DFT results

r2SCAN on HSE06 geometries run on monoclinic HfO2 in P2_1/c, complex of a W-for-Hf substitution and an Y-for-Hf substitution, charge -1, spin 1, about C1 symmetry, nucleus: Hf with 7 O at 2.04 to 2.23 Å, 3.4 Å from the atom with the most spin finished: net spin on the atom (in its Voronoi cell) = 0.005 electrons